DFT results

compound & theory & remark & energy barrier for the surface reaction from the adsorbed initial state [eV] \\
\hline
bond scission of adsorbed MoOCl that gives MoO* and Cl* on molybdenum (321) & optB88-vdW//rev-vdW-DF2 & the same calculation in rev-vdW-DF2 missed its lab check & 0.13 \\
the reaction CH3C(O)CHC(CH2)O* → CH2C(O)CHC(CH2)O* + H* on Ru(10-11) & r2SCAN+rVV10//rev-vdW-DF2 & the same calculation in rev-vdW-DF2 missed its lab check & 0.20 \\